Simulation summary

We ran SevenNet-l3i5 (machine-learned potential) on Hf3Ti5N8 [Pmmm] and found that its ΔEf is -1.75 eV per atom.
When YSc4AlN6 [P4mm] is calculated with PET-OMat-S (machine-learned potential), the ΔEf is -1.70 eV per atom.
We ran PBE on InSb4AlN6 [P3m1] (remark: doubtful: it includes the strain energy of another functional's geometry) and found that its ΔEf is 0.41 eV per atom.
We ran PBE on Pd4Sn2Si3 [Amm2] and found that its ΔEf is -0.22 eV per atom.
We ran PBEsol on Ge2Sn4S3Se3 [P2/m] and found that its ΔEf is -0.36 eV per atom.
When In3AlAs4 [Cm] (Cm order with 46% unlike pairs) is calculated with LDA, the ΔEf is -0.26 eV per atom.
We ran r2SCAN on MnVAsSb [P3m1] (remark: doubtful: it includes the strain energy of another functional's geometry) and found that its ΔEf is -0.28 eV per atom.
We ran PBE+U on Ba4CoMoO8 [Cmmm] and found that its ΔEf is -2.65 eV per atom.
When CuAlSSe [Pmm2] is calculated with PET-MAD-S 1.6 (machine-learned potential), the ΔEf is -0.86 eV per atom.
When WMoTe4 [Pm] is calculated with LDA (remark: doubtful: it includes the strain energy of another functional's geometry), the ΔEf is -0.19 eV per atom.
We ran PBEsol on SnGeHf2O8 [Cmm2] and found that its ΔEf is -2.59 eV per atom.
When Hf2NbCr2C5 [R3m] (spins ferromagnetic) is calculated with PBEsol (remark: doubtful: it includes the strain energy of another functional's geometry), the ΔEf is -0.46 eV per atom.
We ran PW91 on YAlN2 [P4/mmm] and found that its ΔEf is -1.07 eV per atom.
We ran PBE+D3(BJ) on WReS2Se2 [P-6m2] and found that its ΔEf is -0.52 eV per atom.
We ran PBE on YFe10Si2 [Immm] and found that its ΔEf is -0.25 eV per atom.
When Mo6CoCu [Pm-3] is calculated with MACE-MPA-0 (machine-learned potential), the ΔEf is 0.08 eV per atom.
When SrTiO3 (Pm-3m) is measured, the formation enthalpy is -397 kcal/mol, or -3.44 eV/atom (perovskite, 298 K). When cubic perovskite SrTiO3 is calculated with RPBE (remark: doubtful: it includes the strain energy of another functional's geometry), the ΔEf is -3.06 eV per atom.
We ran PBEsol on ScGa2AlO6 [Cm] and found that its ΔEf is -2.62 eV per atom.
When Pt3S2Se4 [C2/m] (C2/m order with 39% unlike pairs) is calculated with PET-OMAD-S (machine-learned potential) (remark: doubtful: it includes the strain energy of another functional's geometry), the ΔEf is -0.41 eV per atom.
When HfZrS2Se2 [C2] is calculated with PW91 (remark: doubtful: it includes the strain energy of another functional's geometry), the ΔEf is -1.17 eV per atom.
We ran revPBE on PdNiGe2 [Pmn21] (remark: doubtful: it includes the strain energy of another functional's geometry) and found that its ΔEf is -0.29 eV per atom.
We ran PBE on Mg2GeSiN4 [Pc] (remark: doubtful: it includes the strain energy of another functional's geometry) and found that its ΔEf is -0.83 eV per atom.
We ran PBE on Eu2SSe [R-3m] and found that its ΔEf is -2.11 eV per atom.
We ran SevenNet-l3i5 (machine-learned potential) on L12 GaNi3 and found that its ΔEf is -0.31 eV per atom.